DFT results

At the DFT-PBEsol level, Os2Ru2GeSn3 in P1, no. 1 shows a mixing energy relative to Ru4GeSn3 and Os4GeSn3 in the R3 structure of -7.516 meV/atom.